Simulation summary

bare GaAs (110) substrate, C atom (bonded to 3 H and Pt; C-Pt 2.06 Å; one of 2 alike) of intact adsorbed Pt(MeCp)Me3, adsorbed at a surface density of 0.74 × 10¹⁴ per cm² | r2SCAN ΔSCF on r2SCAN+rVV10 geometries (remark: not checked against measurements; partly dissociated, with a bond stretched by over 18%; a charge-transfer final state, so the main line may lie higher) | core-level C 1s binding-energy shift (relative to C bonded to 3 H and Pt in gaseous Pt(MeCp)Me3) -0.85 eV | final-state (screening) part of the C 1s shift (relative to C bonded to 3 H and Pt in gaseous Pt(MeCp)Me3) -1.56 eV
hydroxylated monoclinic ZrO2(-111), with 4.5 bridging OH per nm², C atom (bonded to 3 H and In, and to Zr of the surface) of intact adsorbed InMe3, coverage 0.75 per nm² | PBEsol ΔSCF on r2SCAN+rVV10 geometries (remark: not checked against measurements; a bond of the surface opens) | shift in carbon 1s binding energy from that of carbon bonded to 3 H and In in trimethylindium vapour -1.28 eV
bare Mo(110), C atom (bonded to 3 C and O) of intact adsorbed tBuOH, coverage 0.89 per nm² | RPBE ΔSCF on r2SCAN+rVV10 geometries (remark: not checked against measurements) | core-level C 1s binding-energy shift (relative to C bonded to O and 3 C in gaseous tBuOH, after adding the adsorbate-free surface's work function) -0.67 eV
β-Si3N4(0001) surface with 6.0 NH2 and 6.0 NH groups per nm², C atom (in a molecule with no bond to the surface; bonded to 4 C; one of 2 alike) of intact adsorbed 2,2,6,6-tetramethyl-3,5-heptanedione (enol), adsorbed at a surface density of 0.67 × 10¹⁴ per cm² | r2SCAN ΔSCF on r2SCAN+rVV10 geometries (remark: not checked against measurements) | core-level C 1s binding-energy shift (relative to C bonded to 4 C in gaseous Hthd, a mean over 2 such atoms) -0.92 eV | initial-state part of the C 1s shift (relative to C bonded to 4 C in gaseous Hthd, a mean over 2 such atoms) -0.15 eV | final-state (screening) part of the C 1s shift (relative to C bonded to 4 C in gaseous Hthd, a mean over 2 such atoms) -0.77 eV
bare Ge(100), with buckled dimers (p(2×2)), C atom (in CH3O; bonded to 3 H and O) of the adsorbed product of the step MeOH → OMe* + H* (MeOH dissociates at a bond to H), coverage 0.78 per nm² | HSE06 ΔSCF on r2SCAN+rVV10 geometries (remark: not checked against measurements; the product may have lower forms) | C 1s ΔBE vs. C bonded to 3 H and O in MeOH gas -1.92 eV
OH/H-terminated Si(100)-(2×1) (one of each per dimer, all OH on the same side of the dimer row), C atom (in C4H12NSi; bonded to 2 H, N and C; one of 2 alike) of the adsorbed product of the step O-H* + SiH2(NEt2)2 → O-SiH2(NEt2)* + HNEt2, adsorbed at a surface density of 0.85 × 10¹⁴ per cm² | r2SCAN ΔSCF on r2SCAN+rVV10 geometries (remark: not checked against measurements; the surface is metastable, as it has a lower form; the product may have lower forms) | C 1s binding energy shift relative to the C bonded to 2 H, N and C in SiH2(NEt2)2 vapor -0.56 eV | initial-state part of the C 1s shift (relative to C bonded to 2 H, N and C in gaseous SiH2(NEt2)2) 0.58 eV | final-state (screening) part of the C 1s shift (relative to C bonded to 2 H, N and C in gaseous SiH2(NEt2)2) -1.14 eV
α-cristobalite SiO2(101) surface with 4.9 single silanol groups per nm², C atom (bonded to H, N and 2 C; one of 4 alike) of intact adsorbed bis(N,N'-diisopropylacetamidinato)magnesium, adsorbed at a surface density of 0.61 × 10¹⁴ per cm² | PBEsol ΔSCF on r2SCAN+rVV10 geometries (remark: not checked against measurements; at best metastable, as a reacted form is lower) | core-level C 1s binding-energy shift (relative to C bonded to H, N and 2 C in gaseous Mg(iPr-amd)2) 0.03 eV
(0001) face of ruthenium with 25% of its hcp hollows filled by oxygen in a 2×2 superstructure, C atom (bonded to H and C, and to 2 Ru of the surface; one of 2 alike) of intact adsorbed C2H2, adsorbed at a surface density of 0.99 × 10¹⁴ per cm² | r2SCAN ΔSCF on r2SCAN+rVV10 geometries (remark: not checked against measurements) | C 1s CLS (ref. C bonded to H and C in gaseous C2H2, work function of the adsorbate-free surface added) -2.76 eV | initial-state part of the C 1s shift (relative to C bonded to H and C in gaseous C2H2, after adding the adsorbate-free surface's work function) 1.59 eV | final-state (screening) part of the C 1s shift (relative to C bonded to H and C in gaseous C2H2, after adding the adsorbate-free surface's work function) -4.35 eV
bare InAs(110), C atom (in C2H6Al; bonded to 3 H and Al; C-Al 1.95 Å) of the adsorbed product of the step AlMe3 → AlMe2* + Me*, coverage 0.64 per nm² | PBEsol ΔSCF on r2SCAN+rVV10 geometries (remark: not checked against measurements; the product may have lower forms) | shift in C 1s binding energy from that of C bonded to 3 H and Al in gaseous trimethylaluminum (TMA) -1.31 eV
amorphous Al2O3 with 7.2 OH per nm², C atom (in a molecule with no bond to the surface; bonded to 2 H and 2 C) of intact adsorbed (2,4-dimethylpentadienyl)(ethylcyclopentadienyl)ruthenium, coverage 0.90 per nm² | PBEsol ΔSCF on r2SCAN+rVV10 geometries (remark: not checked against measurements; one small patch, and a learned potential made the glass; the surface is metastable, as it has a lower form) | core-level C 1s binding-energy shift (relative to C bonded to 2 H and 2 C in gaseous Ru(EtCp)(dmpd)) -0.62 eV
bare anatase TiO2(101), C atom (bonded to 3 H and C; one of 2 alike) of intact adsorbed iPrOH, coverage 0.86 per nm² | HSE06 ΔSCF on r2SCAN+rVV10 geometries (remark: not checked against measurements) | C 1s CLS referenced to C bonded to 3 H and C in the free iPrOH molecule, mean of 2 such atoms -0.30 eV
hydroxylated (0001) surface of hexagonal La2O3 with 10.0 OH groups per nm², C atom (in C5H7O2; bonded to H and 2 C) of reacted acetylacetone (enol) (split into C5H7O2 (on La) and H (on O)), adsorbed at a surface density of 0.83 × 10¹⁴ per cm² | r2SCAN ΔSCF on r2SCAN+rVV10 geometries (remark: not checked against measurements; one of several forms of this termination; the surface is metastable, as it has a lower form; other products may be lower; a little less sure, as it converged slowly) | C 1s core-level shift (CLS) referenced to the C with H and 2 C as bonded neighbors in an isolated Hacac molecule -1.99 eV | final-state (screening) part of the C 1s shift (relative to C bonded to H and 2 C in gaseous Hacac) -1.22 eV
amorphous InGaZnO4 with 6.9 OH per nm², C atom (in C2H7NSi; bonded to 3 H and N; one of 2 alike) of the adsorbed product of the step O-H* + O-SiH(NMe2)2* → (O)2SiH(NMe2)* + HNMe2 (earlier: SiH(NMe2)3 binds at O-H and loses NMe2 as HNMe2), coverage 0.86 per nm² | HSE06 ΔSCF on r2SCAN+rVV10 geometries (remark: not checked against measurements; one small patch, and a learned potential made the glass; the surface is metastable, as it has a lower form; the product may have lower forms) | C 1s binding energy shift with respect to C bound to 3 H and one N in gaseous tris(dimethylamino)silane -0.63 eV
clean Al(111), C atom (in C3H9Pt; bonded to 3 H and Pt; C-Pt 2.13 Å; one of 2 alike) of reacted Pt(MeCp)Me3 (split into C3H9Pt (on Al) and C6H7 (on Al)), adsorbed at a surface density of 0.91 × 10¹⁴ per cm² | r2SCAN ΔSCF on r2SCAN+rVV10 geometries (remark: not checked against measurements; other products may be lower) | C 1s XPS chemical shift vs. C bonded to 3 H and Pt in gas-phase (MeCp)PtMe3 (adsorbate-free surface work function added) -1.76 eV | initial-state part of the C 1s shift (relative to C bonded to 3 H and Pt in gaseous Pt(MeCp)Me3, after adding the adsorbate-free surface's work function) 0.50 eV | final-state (screening) part of the C 1s shift (relative to C bonded to 3 H and Pt in gaseous Pt(MeCp)Me3, after adding the adsorbate-free surface's work function) -2.26 eV
hydroxylated monoclinic HfO2(-111), with 2.3 terminal OH and 2.3 bridging OH per nm², C atom (bonded to O and Cr, and to O of the surface) of intact adsorbed Cr(CO)6, coverage 0.76 per nm² | HSE06 ΔSCF on r2SCAN+rVV10 geometries (remark: not checked against measurements; a bond of the surface opens; less sure, as electrons probably drifted into a level that the hole pulls down) | change in carbon 1s binding energy from that of carbon bonded to oxygen and chromium in Cr(CO)6 vapor -1.30 eV
nitrided SiO2 film on a 4H-SiC(11-20) substrate, C atom (bonded to 1 C at 1.67 Å and 3 Si at 1.93 to 1.94 Å; bonded to the added C; 5.1 Å into the 4H-SiC from the interface) at C on Si's site (charge 0; 3.7 Å into the 4H-SiC from the interface) in a stack | r2SCAN ΔSCF on HSE06 geometries (remark: atoms' shifts narrowly missed their lab check; one small model of the interface) | C 1s BE shift (reference: mean peak position inside defect-free 4H-SiC) 0.73 eV
bare TiN (100) substrate, C atom (bonded to 2 H and 2 C) of intact adsorbed Si(nPr)(OMe)3, adsorbed at a surface density of 0.56 × 10¹⁴ per cm² | PBEsol ΔSCF on r2SCAN+rVV10 geometries (remark: not checked against measurements; the hole is probably overscreened in this small cell) | core-level C 1s binding-energy shift (relative to C bonded to 2 H and 2 C in gaseous Si(nPr)(OMe)3, after adding the adsorbate-free surface's work function) -1.75 eV
4H-SiC, defect pair of scandium at the silicon position and a native carbon interstitial, 4H polytype, charge +1, on the Si site with 4 C at 1.88 to 1.89 Å and the C site with 4 Si at 1.89 Å, atom: C with 1 C at 1.26 Å, 1 Si at 1.82 Å and 1 Sc at 2.23 Å, part of the defect | PBEsol ΔSCF on r2SCAN geometries (remark: such values missed their lab check) | ΔEB(C 1s) relative to the perfect-crystal C site average 1.32 eV
(NH2 + H)/AlN(10-10) (one Al-NH2 bond per top Al, one N-H bond per top N), C atom (bonded to 3 H and Al; C-Al 1.95 Å) of intact adsorbed AlMe2Cl, adsorbed at a surface density of 1.08 × 10¹⁴ per cm² | PBEsol ΔSCF on r2SCAN+rVV10 geometries (remark: not checked against measurements) | C 1s core-electron binding energy shift (ΔCEBE) relative to C attached to 3 H and Al in an isolated (CH3)2AlCl molecule -2.53 eV
clean Cu(100), C atom (in C2H5; bonded to 3 H and C) of the adsorbed product of the step ZnEt2 → ZnEt* + Et*, adsorbed at a surface density of 0.99 × 10¹⁴ per cm² | r2SCAN ΔSCF on r2SCAN+rVV10 geometries (remark: not checked against measurements; the product may have lower forms) | C 1s CLS (reference: C bonded to 3 H and C in gas-phase Et2Zn, work function φ of the adsorbate-free surface added) -1.54 eV | initial-state part of the C 1s shift (relative to C bonded to 3 H and C in gaseous ZnEt2, after adding the adsorbate-free surface's work function) 0.91 eV | final-state (screening) part of the C 1s shift (relative to C bonded to 3 H and C in gaseous ZnEt2, after adding the adsorbate-free surface's work function) -2.45 eV
bixbyite-phase In2O3(111) after hydroxylation, with 3.4 OH/nm² in bridging positions, C atom (in C6H18HfN3; bonded to 3 H and N; one of 6 alike) of the adsorbed product of the step O-H* + Hf(NMe2)4 → O-Hf(NMe2)3* + HNMe2, adsorbed at a surface density of 0.56 × 10¹⁴ per cm² | PBEsol ΔSCF on r2SCAN+rVV10 geometries (remark: not checked against measurements; the product may have lower forms) | carbon 1s core-electron binding-energy shift relative to C bonded to 3 H and N in gaseous Hf(NMe2)4, averaged over 8 such atoms -1.32 eV
clean W(110), C atom (in C12H30MoN4; bonded to 3 H and C; one of 6 alike) of reacted Mo(NtBu)2(NMe2)2 (split into C10H24MoN3 (on W) and C2H6N (on W)), adsorbed at a surface density of 0.67 × 10¹⁴ per cm² | PBEsol ΔSCF on r2SCAN+rVV10 geometries (remark: not checked against measurements; other products may be lower) | core-level C 1s binding-energy shift (relative to C bonded to 3 H and C in gaseous Mo(NtBu)2(NMe2)2, after adding the adsorbate-free surface's work function) -0.66 eV
gaseous dimethylzinc (ZnMe2), C atom (bonded to 3 H and Zn; one of 2 alike), free molecule | all-electron r2SCAN ΔSCF on r2SCAN+rVV10 geometries (remark: its lab check passed, but lacked some of these elements) | XPS chemical shift of C 1s vs. C bonded to 4 H in CH4(g) -1.30 eV
clean c-TaN(100) with a distorted structure, C atom (bonded to H and 2 C, and to Ta of the surface; C-C 1.52 Å, C-surface Ta 2.27 Å) of intact adsorbed Ru(EtCp)2, adsorbed at a surface density of 0.65 × 10¹⁴ per cm² | RPBE ΔSCF on r2SCAN+rVV10 geometries (remark: not checked against measurements; the thin slab distorts; the surface is metastable, as it has a lower form; a lower magnetic state wasn't used; partly dissociated, with a bond stretched by over 18%; the slab is probably too thin, so it may be 0.4 eV off; a bond of the surface opens) | carbon 1s core-electron binding energy plus the adsorbate-free surface's work function, relative to C bonded to H, 2 C and Ru in gas-phase bis(ethylcyclopentadienyl)ruthenium(II) (1.43, 1.43 and 2.18 Å from its heavy neighbours) -2.90 eV